Computed values

formula	space group	case	theory	remark	work function [eV]	experiment
WGe<sub>2</sub>	I4/mmm	(001) surface plane, 8.3 Å thick film	DFT-PBE	-	4.53	-
TiNbN<sub>2</sub>	P-6m2	(11-20) surface plane, 7.3 Å thick film	DFT (r2SCAN)	-	4.06	-
Li<sub>2</sub>Pt	P6/mmm	(11-20) surface plane, 12.5 Å thick film	DFT-PBEsol	-	3.59	-
lithium niobite (LiNbO<sub>2</sub>)	-	(11-20) surface plane, 4.3 Å thick film	DFT-PBEsol	-	3.02	-
Si2CGe	P3m1	(11-20) surface, 5.2 Å film	DFT-PBE	-	4.68	-
AlB2N2P	Imm2	(100) surface, 7.7 Å film	DFT (r2SCAN)	-	4.48	-
HfTi<sub>2</sub>	C2/m	(100) surface plane, 4.8 Å thick film	DFT (r2SCAN)	-	4.26	-
W	-	(111) surface plane, 3.6 Å thick film	DFT-PBE	-	4.25	work function = 4.6 eV ((111) face, clean substrate before CO adsorption)
MgFe2O3	-	(001) film, about 13 Å thick, with Mn for the outermost Fe	DFT-PBEsol	doubtful	3.10	-
gamma-MoC	P-6m2	(11-20) surface, 4.4 Å film	DFT (r2SCAN)	-	4.24	MoC (phase not stated): work function = 3.8 eV
β-Sn	-	(110) surface plane, 12.4 Å thick film	DFT-PBEsol	-	4.43	Sn (β, tetragonal, I41/amd): work function = 4.38 eV (photoelectric)
Mn<sub>2</sub>SbPSe<sub>6</sub>	R3	freestanding sheet, number of layers: 2	DFT (r2SCAN)	doubtful	5.35	-